* HfCd2O4 [C2/m]: r2SCAN lowest optical phonon at the zone centre (negative if imaginary) 55.88 cm⁻¹
* InGaSb2 [R3m]: r2SCAN lowest optical phonon at the zone centre (negative if imaginary) 30.74 cm⁻¹
* Ga3Al3P2Sb4 [P3m1]: GAM lowest optical phonon at the zone centre (negative if imaginary) 32.47 cm⁻¹
* Si3Ge2Sn [I-4m2], uniaxial strain ε = -3.6% along [001]: PBEsol lowest optical phonon at the zone centre (negative if imaginary) 58.79 cm⁻¹, mean lattice thermal conductivity at 300 K 21.90 W/(m K), lattice thermal conductivity across the c axis at 300 K 26.19 W/(m K), mean lattice thermal conductivity at 300 K with a single isotope of each element 23.82 W/(m K)
* NbRu2Al [Fm-3m], +0.5% biaxial strain in the (001) plane: PET-OMat-S (machine-learned potential) lowest optical phonon at the zone centre (negative if imaginary) 193.6 cm⁻¹
* Ag2SrP2 [I4/mmm]: SevenNet-0 (machine-learned potential) lowest optical phonon at the zone centre (negative if imaginary) 55.27 cm⁻¹
* SnPtLi2 [F-43m]: vdW-DF2 lowest optical phonon at the zone centre (negative if imaginary) 102.8 cm⁻¹
* Hg2Zn3S2Te3 [R3m], -1% biaxial strain in the (10-10) plane: PET-OMat-S (machine-learned potential) lowest optical phonon at the zone centre (negative if imaginary) 13.16 cm⁻¹
* Li5PO [P4/mmm]: r2SCAN (remark: doubtful: two programs disagree under PBEsol) lowest optical phonon at the zone centre (negative if imaginary) 110.3 cm⁻¹
* LuYCs2S4 [P-3m1]: r2SCAN+D3(BJ)-ATM lowest optical phonon at the zone centre (negative if imaginary) 40.42 cm⁻¹, mean electronic relative permittivity 4.686, long-wavelength refractive index (mean over directions) 2.165, birefringence (extraordinary less ordinary index) -0.117
* WPtS3Se [Cm]: r2SCAN+rVV10 lowest optical phonon at the zone centre (negative if imaginary) 45.38 cm⁻¹
* MgV4AlC2 [P-6m2]: MACE-MPA-0 (machine-learned potential) lowest optical phonon at the zone centre (negative if imaginary) 86.00 cm⁻¹
* ZnAuYLa [P4mm]: PBEsol lowest optical phonon at the zone centre (negative if imaginary) 66.63 cm⁻¹
* YIn3Sb2Se6 [Cm]: MACE-MPA-0 (machine-learned potential) lowest optical phonon at the zone centre (negative if imaginary) 36.40 cm⁻¹
* TlAuBr4 [C2/m]: rVV10 lowest optical phonon at the zone centre (negative if imaginary) 34.98 cm⁻¹
* GaIn2P3 [I-4m2], at 4 gigapascals: PBEsol lowest optical phonon at the zone centre (negative if imaginary) 56.06 cm⁻¹, mean lattice thermal conductivity at 300 K 31.78 W/(m K), lattice thermal conductivity across the c axis at 300 K 35.29 W/(m K), mean lattice thermal conductivity at 300 K with a single isotope of each element 32.35 W/(m K)
* Sr5SSe4 [I4/mmm], at 1 GPa: r2SCAN lowest optical phonon at the zone centre (negative if imaginary) 43.98 cm⁻¹, mean electronic relative permittivity 4.648, long-wavelength refractive index (mean over directions) 2.156, birefringence (extraordinary less ordinary index) -0.002
* MoSi2-type AlAu2, (001) in-plane biaxial strain of -0.5%: PBEsol+SOC lowest optical phonon at the zone centre (negative if imaginary) 92.31 cm⁻¹
* ZnCaGe [P63mc], at 0.5 gigapascals: HSE06 (remark: doubtful: it relaxed to a cell whose proportions differ from the given one's by over 8%) lowest optical phonon at the zone centre (negative if imaginary) 59.05 cm⁻¹
* SrGa2Bi [P4/mmm], on the lattice of SrSn2Bi: r2SCAN lowest optical phonon at the zone centre (negative if imaginary) -77.73 cm⁻¹
* wurtzite BeS, at 4.5 gigapascals: PET-OMat-S (machine-learned potential) lowest optical phonon at the zone centre (negative if imaginary) 154.6 cm⁻¹, mean lattice thermal conductivity at 300 K 176.4 W/(m K), lattice thermal conductivity across the c axis at 300 K 183.6 W/(m K), lattice thermal conductivity along the c axis at 300 K 162.1 W/(m K), mean lattice thermal conductivity at 300 K with a single isotope of each element 192.9 W/(m K)
* Al6CuTi [Fm-3m]: HSE03 lowest optical phonon at the zone centre (negative if imaginary) 72.18 cm⁻¹
* BaBeAsH [P3m1]: PBEsol lowest optical phonon at the zone centre (negative if imaginary) 129.2 cm⁻¹, mean electronic relative permittivity 9.797, long-wavelength refractive index (mean over directions) 3.130, birefringence (extraordinary less ordinary index) -0.175
* Au2Pt4MnMgN2 [I4/mmm], at the lattice parameters of MgMnNi4Au2N2: PET-OMat-S (machine-learned potential) lowest optical phonon at the zone centre (negative if imaginary) -29.49 cm⁻¹